Computed values

According to r2SCAN meta-GGA, tau-MnAl in P4/mmm has an electronic density of states near the Fermi level (within about 0.2 eV) of 0.512 states/eV per atom, a mean Fermi velocity ⟨v_F⟩ of 5.396 10⁵ m/s, a near-E_F spin polarization of -44.79 % and a maximum local spin moment of 2.888 μB. Measurements on MnAl (τ, P4/mmm) find an ordered moment of 1.94 μB (for Mn). According to PBEsol on HSE06 bands + SOC, rock-salt CdS in Fm-3m (ε_[110] = -0.5%, uniaxial) (remark: doubtful: the k-mesh, or the interpolation on it, may be too coarse) has an electron mobility (directional average, 300 K) of 195.1 cm² V⁻¹ s⁻¹, an electron mobility parallel to the applied stress at 300 K of 191.3 cm² V⁻¹ s⁻¹ and an average electron mobility perpendicular to the stress at 300 K of 197.0 cm² V⁻¹ s⁻¹. As measured, unstrained CdS (hexagonal, P63mc) has an electron mobility of 300 cm²/(V s) (300 K). According to DFT-LDA, Ba3MgO in Pm-3m has an electronic density of states near the Fermi level (within about 0.2 eV) of 1.018 states/eV per atom. At the SOGGA11 level, Mg2Sc2Co in I4/mmm shows a net magnetization of 0.13 μB per atom.